Simulation summary

Formula, Symmetry, Case, Method, Remark, Result, measured
PbS (lead monosulfide), Pnma, -, r²SCAN+rVV10, -, "RMS atomic displacement (Pb, a axis, 298 K) 0.128 Å; rms displacement u_rms of Pb along [010] at T = 298 K 0.129 Å; r.m.s. amplitude of thermal vibration of Pb along the c-axis at T = 298 K 0.137 Å; RMS atomic displacement (S, a axis, 298 K) 0.123 Å; rms displacement u_rms of S along [010] at T = 298 K 0.120 Å; r.m.s. amplitude of thermal vibration of S along the c-axis at T = 298 K 0.130 Å", -
Ag1 In1 Se1 Te1, I212121, holes, HSE06 + SOC, -, maximum S²σ/τ at 300 K 5.8 ×10¹⁰ W/(m K² s); maximum S²σ/τ at 600 K 17 ×10¹⁰ W/(m K² s); maximum S²σ/τ at 900 K 32 ×10¹⁰ W/(m K² s), -
Ag1 Cr1 F6 Mg1, P-31c, calculated at 600 K, r²SCAN+U, -, median speed of heat-carrying phonons along the lowest-κ direction 1.4 km s⁻¹; median lifetime of heat-carrying phonons along the direction of lowest thermal conductivity 2.1 ps, -
CaFe2O4 (monocalcium ferrite), Cmcm, calculated at 300 K, r²SCAN+U, -, intragranular κ_lat along the a axis (grain size 100 nm) 5.9 W/(m K); lattice thermal conductivity along the b axis within a single 100 nm grain 4.1 W/(m K); lattice thermal conductivity along the c axis within a single 100 nm grain 4.0 W/(m K), -
CaTi2O5, Pmmn, electrons, HSE06 + SOC, -, thermoelectric power (TEP) at 600 K with doping of 1e+18 per cubic centimetre -663 μV/K; thermoelectric power (TEP) at 600 K with doping of 1e+19 per cubic centimetre -465 μV/K; thermoelectric power (TEP) at 600 K with doping of 1e+20 per cubic centimetre -269 μV/K; thermoelectric power (TEP) at 600 K with doping of 1e+21 per cubic centimetre -88 μV/K, -
Ba1 Ga2 H2, P-3m1, -, r²SCAN, -, mean phonon frequency 476 1/cm; Debye temperature from the mean phonon frequency 913 K; width of the largest phonon bandgap 509 1/cm; zero-point energy (ZPE) 88.5 meV per atom; specific isochoric heat capacity cv at T = 298 K 0.303 J g⁻¹ K⁻¹, -
Ca2 Ga2 Ge1 O7, P21, holes, r²SCAN + SOC, "The holes are so heavy that they may hop rather than move in bands, which the calculation assumes", thermoelectric power (TEP) at 300 K with doping of 1e+18 per cubic centimetre 701 μV/K; thermoelectric power (TEP) at 300 K with doping of 1e+19 per cubic centimetre 502 μV/K; thermoelectric power (TEP) at 300 K with doping of 1e+20 per cubic centimetre 306 μV/K; thermoelectric power (TEP) at 300 K with doping of 1e+21 per cubic centimetre 125 μV/K, -
K1 P2 Sb1 Se6, P21, -, r²SCAN+rVV10 and r²SCAN, signs depend on the cell's orientation, piezoelectric coefficient e34 -0.05 C m⁻²; piezoelectric coefficient e36 -0.08 C m⁻², -
Cd1 P1 Sb1, C2, -, r²SCAN+rVV10 and r²SCAN, -, 46 component of the elastic stiffness tensor in Voigt notation 2.4 GPa, -
Ni2GeO4 (nickel orthogermanate), Fd-3m, -, r²SCAN+U, -, mean coefficient of linear thermal expansion at 1000 K 8.1 ppm/K; mean coefficient of linear thermal expansion at 1300 K 8.2 ppm/K, -
Bi1 O4 Y1, P2/c, -, r²SCAN, -, high-frequency dielectric constant 5.51; ε_ion 17.6; n 2.35; optical anisotropy Δn 0.116; below-gap reflectance 0.162; optical polarizability 11.3 Å³ per formula unit, -
tetragonal strontium magnesium tungstate, -, -, r²SCAN, -, calculated lowest direct bandgap including spin-orbit interaction 3.45 eV, "optical gap = 3.6 eV (onset of absorption, approximate)"